Calculated properties

According to rev-vdW-DF2, RhCl(ads) on Cl-precovered Rh(211) with an Cl areal density of 3.7 × 10^14 cm⁻² (1.07 nm² cell) has a minimum Rh-Rh bond length between adsorbate and surface of 2.53 Å, a d(Cl_ads–Rh_surf), shortest of 2.42 Å and a Rh-Cl bond length of the adsorbed species of 2.36 Å.